{"compound": "CaRhIn4", "space_group": "Cmcm", "method": "DFT (r2SCAN)", "volume-normalised absorption cross-section of a small spherical particle in water over 400–700 nm [μm²/μm³]": 18, "volume-normalised absorption cross-section of a small spherical particle in water over 700–1350 nm [μm²/μm³]": 4.4}
{"compound": "Sr2IrPt3Ge4", "space_group": "P-4m2", "method": "DFT (r2SCAN)", "elastic tensor component C11 [GPa]": 171, "elastic tensor component C12 [GPa]": 72.6, "elastic tensor component C13 [GPa]": 99.5, "elastic tensor component C33 [GPa]": 171, "elastic tensor component C44 [GPa]": 62.3, "elastic tensor component C66 [GPa]": 31.7}
{"compound": "Bi2CmO4At", "space_group": "P4/mmm", "method": "DFT (r2SCAN)", "Bi-site Vzz [×10²¹ V/m²]": -17.5, "asymmetry parameter of the electric field gradient at Bi": 0.00, "abs(CQ) for Bi [MHz]": 178, "highest zero-field quadrupole resonance frequency of the Bi nuclei [MHz]": 29.7, "O-site Vzz [×10²¹ V/m²]": 7.05, "asymmetry parameter of the electric field gradient at O": 0.79}
{"compound": "Ce2O2Se", "space_group": "P-3m1", "method": "DFT (r2SCAN)", "effective mass of electrons [m0]": 5.40}